According to GGA-PBE, AlCo (C2/m) has an electronic DOS in a window of about ±0.2 eV centered on the Fermi energy of 1.001 states/eV per atom, a spin polarisation near the Fermi level of -33.60 % and a maximum local spin moment of 0.727 Bohr magnetons.